First-principles data

BaSr₂In₆ in P6/mmm by DFT (r2SCAN) => plasma energy ħω_p 2.95 eV, square root of the mean-square Fermi velocity 4.30 ×10⁵ m/s, product of resistivity and mean free path 27.2 ×10⁻¹⁶ Ω m², ω_p,min 2.80 eV, largest intraband plasma frequency 3.23 eV, best-axis ρλ 20.3 ×10⁻¹⁶ Ω m²
ordered Ba₁.₅Sr₁.₅Ga₂ in Amm2 by DFT (r2SCAN) => plasma energy ħω_p 1.47 eV, square root of the mean-square Fermi velocity 2.26 ×10⁵ m/s, product of resistivity and mean free path 56.4 ×10⁻¹⁶ Ω m², ω_p,min 1.43 eV, largest intraband plasma frequency 1.53 eV, best-axis ρλ 54.0 ×10⁻¹⁶ Ω m²
Ca₃Ge₃Si in C2/m by DFT (r2SCAN) => plasma energy ħω_p 2.29 eV, square root of the mean-square Fermi velocity 3.44 ×10⁵ m/s, product of resistivity and mean free path 36.5 ×10⁻¹⁶ Ω m², ω_p,min 1.63 eV, largest intraband plasma frequency 2.99 eV, best-axis ρλ 22.9 ×10⁻¹⁶ Ω m²
SrPtGa in P6₃/mmc by DFT (r2SCAN) => plasma energy ħω_p 5.42 eV, square root of the mean-square Fermi velocity 6.97 ×10⁵ m/s, product of resistivity and mean free path 12.9 ×10⁻¹⁶ Ω m², ω_p,min 3.87 eV, largest intraband plasma frequency 6.05 eV, best-axis ρλ 10.9 ×10⁻¹⁶ Ω m²
Zr₃Ga in Pm-3m by DFT (r2SCAN) => plasma energy ħω_p 4.05 eV, square root of the mean-square Fermi velocity 4.59 ×10⁵ m/s, product of resistivity and mean free path 14.0 ×10⁻¹⁶ Ω m²
ScRuB₂ in Pnma by DFT (r2SCAN) => plasma energy ħω_p 1.98 eV, square root of the mean-square Fermi velocity 1.84 ×10⁵ m/s, product of resistivity and mean free path 25.2 ×10⁻¹⁶ Ω m², ω_p,min 1.82 eV, largest intraband plasma frequency 2.07 eV, best-axis ρλ 23.7 ×10⁻¹⁶ Ω m²
SrZn₂Al in Pnma by DFT (r2SCAN) => plasma energy ħω_p 4.06 eV, square root of the mean-square Fermi velocity 6.20 ×10⁵ m/s, product of resistivity and mean free path 20.3 ×10⁻¹⁶ Ω m², ω_p,min 3.14 eV, largest intraband plasma frequency 4.74 eV, best-axis ρλ 15.1 ×10⁻¹⁶ Ω m²
Y₅Ge₄ in Cmce by DFT (r2SCAN) => plasma energy ħω_p 2.21 eV, square root of the mean-square Fermi velocity 3.34 ×10⁵ m/s, product of resistivity and mean free path 35.8 ×10⁻¹⁶ Ω m², ω_p,min 0.69 eV, largest intraband plasma frequency 2.71 eV, best-axis ρλ 23.9 ×10⁻¹⁶ Ω m²
CrTiTe4 in C2/m by r2SCAN+rVV10 => plasma energy ħω_p 3.13 eV, square root of the mean-square Fermi velocity 5.36 ×10⁵ m/s, product of resistivity and mean free path 28.6 ×10⁻¹⁶ Ω m², ω_p,min 2.30 eV, largest intraband plasma frequency 3.73 eV, best-axis ρλ 20.0 ×10⁻¹⁶ Ω m²
SrCa₂MgAu₄ in R-3m by DFT (r2SCAN) => plasma energy ħω_p 4.21 eV, square root of the mean-square Fermi velocity 5.10 ×10⁵ m/s, product of resistivity and mean free path 16.2 ×10⁻¹⁶ Ω m², ω_p,min 3.89 eV, largest intraband plasma frequency 4.36 eV, best-axis ρλ 15.1 ×10⁻¹⁶ Ω m²
Sc₂ZrRh₅B₂ in P4/mbm by DFT (r2SCAN) => plasma energy ħω_p 3.59 eV, square root of the mean-square Fermi velocity 5.96 ×10⁵ m/s, product of resistivity and mean free path 23.4 ×10⁻¹⁶ Ω m², ω_p,min 1.42 eV, largest intraband plasma frequency 5.89 eV, best-axis ρλ 8.92 ×10⁻¹⁶ Ω m²
NaTiSe₂ in R-3m by DFT (r2SCAN) => plasma energy ħω_p 1.43 eV, square root of the mean-square Fermi velocity 2.46 ×10⁵ m/s, product of resistivity and mean free path 60.3 ×10⁻¹⁶ Ω m², ω_p,min 0.04 eV, largest intraband plasma frequency 1.76 eV, best-axis ρλ 40.2 ×10⁻¹⁶ Ω m²